At the HSE06+D3 level, Sn5Sb5O17F3 [P1] shows a theoretical min. direct gap of 2.18 eV, a theoretical band gap with SOC of 2.15 eV, a D_calc of 6.51 g/cc and an E_hull (compound itself excluded from the hull) of 74 meV atom⁻¹. According to r2SCAN meta-GGA, RuCaLi2Si [P4/nmm] has a shear modulus of 16 GPa and an E of 42 GPa.